DyAlB4 in Cmmm by DFT (r2SCAN) -> line resistivity at 8 nm linewidth and 300 K (square cross-section, r2SCAN) 17.5 uOhm cm
BaTi6O13 in P-1 by DFT (r2SCAN) -> ΔEf -3.4 eV atom⁻¹
BiNiO4 in I41md by Boltzmann equation in r²SCAN+U -> wave-like tunneling fraction of the lattice thermal conductivity at room temperature from the Boltzmann transport equation with r2SCAN+U 3.53 %, r2SCAN+U average phonon linewidth-to-frequency ratio at room temperature 1.6 %
ZnAlON in Pmc21 by r²SCANh, of the electrons alone, at long wavelengths -> n_max − n_min 0.068, refractive index n 1.999